Calculated properties

The (110) surface of TiMoSi4 (F222) (6.1 Å film) was studied in rVV10, where its density of states within about 0.2 eV of the Fermi level equals 0.640 states/eV per atom. Within LDA, the Fe₂PtPd (110) surface (Pmmm) (slab thickness = 6.5 Å) is found to have a density of states within about 0.2 eV of the Fermi level of 0.947 states/eV per atom and a largest spin moment on one atom of 2.901 μB. the Li₂Sn₅ (100) surface (P4/mbm) (slab thickness = 10.2 Å) was studied in r²SCAN, where its density of states within about 0.2 eV of the Fermi level equals 0.403 states/eV per atom. The (010) surface of FeNiB2 (P21/m) (6.0 Å film) was studied in PBEsol (remark: doubtful), where its density of states within about 0.2 eV of the Fermi level equals 0.485 states/eV per atom. Within SCC-DFTB (tight binding), the silicon-II (001) surface (slab thickness = 16.5 Å) is found to have a density of states within about 0.2 eV of the Fermi level of 0.410 states/eV per atom. Within r²SCAN, the (11-20) surface of Ti2CSn MAX phase (P63/mmc) (7.9 Å film) is found to have a density of states within about 0.2 eV of the Fermi level of 0.543 states/eV per atom. Within r²SCAN, the (11-20) surface of AuCuSn2 (P312) (7.3 Å film) is found to have a density of states within about 0.2 eV of the Fermi level of 0.514 states/eV per atom. the TiIn (110) surface (P4/mmm) (slab thickness = 6.3 Å) was studied in PBEsol, where its density of states within about 0.2 eV of the Fermi level equals 1.448 states/eV per atom. Within LDA, the Ni₃Sn₄ (110) surface (C2/m) (slab thickness = 3.8 Å) is found to have a density of states within about 0.2 eV of the Fermi level of 0.740 states/eV per atom. Within PBEsol, a (001) film of ZrPt (about 8 Å thick, with Ni for the outermost Pt) is found to have a density of states within about 0.2 eV of the Fermi level of 0.962 states/eV per atom. the ZrVP (100) surface (Pnma) (slab thickness = 6.6 Å) was studied in PBEsol, where its density of states within about 0.2 eV of the Fermi level equals 0.757 states/eV per atom. Within LDA, the InGaTe₂ (112̄0) surface (R3̄m) (slab thickness = 8.3 Å) is found to have a density of states within about 0.2 eV of the Fermi level of 0.355 states/eV per atom.